Simulation summary

fluorinated (1̄11) facet of m-HfO₂ (θ_F = 18.3 nm⁻²), surface F atom (bonded to Hf; 0.5 Å below the adsorbate-free surface's top heavy atom) beside intact adsorbed BF3, coverage 0.76 per nm² | PBEsol ΔSCF on r²SCAN+rVV10 geometries (remark: its lab check passed, but had no case like this; the surface is metastable, as it has a lower form; a bond of the surface opens) | F 1s binding energy (referenced to the vacuum level of the adsorbate-free surface, calibrated to one measured line): 691.06 eV